crystal & space group & case & method & remark & result \\
\hline
Al₂B₄PAs₅ & Cm, No. 8 & neutral vacant Al site (VAl) (next to 2 As and 2 P), 36-atom cell & DFT-HSE06 & - & calculated maximum gap around the Fermi energy 0.450 eV; calculated energy gap between occupied and unoccupied states 0.000 eV \\
Ba₃Ti₂MnO₉ & P3̄m1, No. 164 & neutral vacant O site (VO) (next to 2 Ti), 45-atom cell & DD-RSH-CAM & doubtful & calculated maximum gap around the Fermi energy 2.416 eV \\